Simulation summary

1. β-Si3N4, lead on the silicon site (Pb_Si), spin-1/2 center with charge -1, near-Cs symmetry: DD-PBE0 on HSE06 geometries (remark: this charge is never the stable one) net spin on all the N atoms 0.65 electrons, net spin on all the Pb atoms 0.29 electrons, net spin on all the Si atoms 0.06 electrons
2. ZrSiO4 in I41/amd, N on O's site, charge +3, spin 1, about C1 symmetry: r²SCAN on HSE06 geometries (remark: this charge is never the stable one; a lower, rearranged state exists) net spin on all the N atoms 1.48 electrons, net spin on all the O atoms 0.48 electrons, net spin on all the Si atoms 0.02 electrons, net spin on all the Zr atoms 0.02 electrons